We ran PBEsol on rescaled r²SCAN geometries on the Mo_Cu–F_Cu defect pair in Cu (space group #225) (supercell, N_sites = 108) (remark: not checked against measurements; only an order of magnitude, with no vibrational entropy) and found that its log10 of the equilibrium association constant K = [XY]/([X][Y]) in dilute solution at 100 °C (pair and free-solute concentrations per host atom) is 3.1 and its log10 of the equilibrium association constant K = [XY]/([X][Y]) in dilute solution at 400 °C (pair and free-solute concentrations per host atom) is 1.7.